Q: What does r2SCAN+rVV10 give for PdO2 (P63mc) (at a temperature of 600 K)?
A: The lattice thermal conductivity (kL) is 91 W m-1 K-1, the isotopically pure κph is 99 W m-1 K-1, the lattice thermal conductivity of a polycrystal with 100 nm grains is 49 W m-1 K-1, the thermal diffusivity of the lattice is 27 mm²/s, the volumetric heat capacity at constant volume is 3.35 MJ/(m³ K) and the heat-capacity-weighted anharmonic linewidth-to-frequency ratio in percent is 0.51.

Q: What does r²SCAN give for scheelite-type TcNaO4 (at a temperature of 300 K)?
A: The lattice thermal conductivity along the a axis is 0.93 W m-1 K-1, the phonon thermal conductivity along b is 0.93 W m-1 K-1 and the κL along c is 0.82 W m-1 K-1.

Q: What does r²SCAN give for Pb2As3O6Br (P21/m) (at a temperature of 300 K)?
A: The lattice thermal conductivity (kL) is 0.76 W m-1 K-1, the isotopically pure κph is 0.76 W m-1 K-1, the lattice thermal conductivity of a polycrystal with 100 nm grains is 0.73 W m-1 K-1, the thermal diffusivity of the lattice is 0.43 mm²/s, the volumetric heat capacity at constant volume is 1.78 MJ/(m³ K) and the heat-capacity-weighted anharmonic linewidth-to-frequency ratio in percent is 6.4.

Task: estimate the r²SCAN result for TiSrTeO6 (P312) (at a temperature of 600 K).
Answer: lattice thermal conductivity along the a axis 3.5 W m-1 K-1, phonon thermal conductivity along b 3.5 W m-1 K-1 and κL along c 2.0 W m-1 K-1

Task: estimate the r²SCAN result for Na2Ba2B10O19H2 (C2) (at a temperature of 600 K).
Answer: lattice thermal conductivity along the a axis 2.0 W m-1 K-1, phonon thermal conductivity along b 1.8 W m-1 K-1 and κL along c 1.2 W m-1 K-1

Q: What does r2SCAN+rVV10 give for BiYS3 (P21/m) (at a temperature of 600 K)?
A: The phonon thermal conductivity along b is 3.0 W m-1 K-1.

Q: What does r²SCAN give for Cu2B2Se3S (C2) (at 300 K)?
A: The lattice thermal conductivity along the a axis is 7.5 W m-1 K-1, the phonon thermal conductivity along b is 6.8 W m-1 K-1 and the κL along c is 6.8 W m-1 K-1.

Q: What does r²SCAN give for Be2Ge2AsP3 (C2) (at 600 K)?
A: The lattice thermal conductivity (kL) is 23 W m-1 K-1, the isotopically pure κph is 24 W m-1 K-1, the lattice thermal conductivity of a polycrystal with 100 nm grains is 9.1 W m-1 K-1, the thermal diffusivity of the lattice is 11 mm²/s, the volumetric heat capacity at constant volume is 2.17 MJ/(m³ K) and the heat-capacity-weighted anharmonic linewidth-to-frequency ratio in percent is 0.71.